Calculated properties

compound	case	functional	remark	Zr 3d5/2 core-level shift with respect to the substrate line [eV]	Zr 3d5/2 BE shift from the substrate line (initial-state part only) [eV]	final-state term of ΔEB(Zr 3d5/2) relative to the substrate peak [eV]
pristine (-111) facet of m-ZrO2	surface Zr atom (bonded to 6 O, and to C of the adsorbate; 0.9 Å below the adsorbate-free surface's top heavy atom) beside intact adsorbed GaEt3, surface concentration Γ = 0.75 nm⁻²	r²SCAN ΔSCF on r²SCAN+rVV10 geometries	its lab check passed, but had no case like this; less sure for a transition metal in a compound	0.02	0.07	-0.05